Within G₀W₀@HSE06 with spin-orbit coupling, rhombohedral Sb$_2$Po$_2$Se (space group R-3m, #166) (start: HSE06) is found to have an energy margin of the topological classification (G0W0) of 0.58 eV, a signed inversion gap at the G0W0 level (negative when bands are inverted) of -0.82 eV and a lasting inversion energy from one-shot GW of -0.58 eV.
Within G₀W₀@HSE06 with spin-orbit coupling, orthorhombic PtHfGe (space group Pnma, #62) (start: HSE06) is found to have an energy margin of the topological classification (G0W0) of 1.26 eV, a signed inversion gap at the G0W0 level (negative when bands are inverted) of -2.33 eV and a lasting inversion energy from one-shot GW of -1.26 eV.
trigonal Sn$_2$Ba (space group P-3m1, #164) (start: HSE06) was studied in G₀W₀@HSE06 with spin-orbit coupling, where its energy margin of the topological classification (G0W0) equals 0.88 eV, its signed inversion gap at the G0W0 level (negative when bands are inverted) equals -1.52 eV and its lasting inversion energy from one-shot GW equals -0.88 eV.
SrSn2Bi2As4 (space group P-3m1) (start: HSE06) was studied in G₀W₀@HSE06 with spin-orbit coupling, where its energy margin of the topological classification (G0W0) equals 0.47 eV.
rhombohedral Sn$_2$GaSb (space group R3m, #160) (start: HSE06) was studied in G₀W₀@HSE06 with spin-orbit coupling, where its energy margin of the topological classification (G0W0) equals 0.01 eV, its signed inversion gap at the G0W0 level (negative when bands are inverted) equals -0.01 eV and its lasting inversion energy from one-shot GW equals -0.01 eV.
Within G₀W₀@HSE06 with spin-orbit coupling, NaCaAgHgAs2 (space group P21/m) (start: HSE06) is found to have an energy margin of the topological classification (G0W0) of 0.11 eV.
rhombohedral Sn$_8$Ca (space group R-3m, #166) (start: HSE06) was studied in G₀W₀@HSE06 with spin-orbit coupling, where its energy margin of the topological classification (G0W0) equals 0.08 eV and its signed inversion gap at the G0W0 level (negative when bands are inverted) equals 0.08 eV.
Within G₀W₀@HSE06 with spin-orbit coupling, rhombohedral Sn$_2$CaAs$_2$ (space group R-3m, #166) (start: HSE06) is found to have an energy margin of the topological classification (G0W0) of 0.01 eV, a signed inversion gap at the G0W0 level (negative when bands are inverted) of 0.01 eV and a lasting inversion energy from one-shot GW of 0.01 eV.
Within G₀W₀@HSE06 with spin-orbit coupling, rhombohedral Sn$_2$Sr (space group R-3m, #166) (start: HSE06) is found to have an energy margin of the topological classification (G0W0) of 0.85 eV, a signed inversion gap at the G0W0 level (negative when bands are inverted) of -0.85 eV and a lasting inversion energy from one-shot GW of -0.85 eV.
Within G₀W₀@HSE06 with spin-orbit coupling, monoclinic Bi$_4$Cd$_2$Mg$_3$Ca (space group P2/m, #10) (start: HSE06) is found to have an energy margin of the topological classification (G0W0) of 0.63 eV, a signed inversion gap at the G0W0 level (negative when bands are inverted) of -0.80 eV and a lasting inversion energy from one-shot GW of -0.63 eV.
tetragonal SnIn$_2$CdAs$_4$ (space group I-42m, #121) (start: r²SCAN) was studied in G0W0's levels and their symmetry (from r²SCAN, with HSE06's spin-orbit coupling), where its energy margin of the topological classification (G0W0) equals 0.16 eV and its signed inversion gap at the G0W0 level (negative when bands are inverted) equals 0.16 eV.
Within G₀W₀@HSE06 with spin-orbit coupling, TlAgCd6O8 (space group Fm-3m) (start: HSE06) is found to have an energy margin of the topological classification (G0W0) of 0.38 eV, a signed inversion gap at the G0W0 level (negative when bands are inverted) of -0.38 eV and a lasting inversion energy from one-shot GW of -0.38 eV.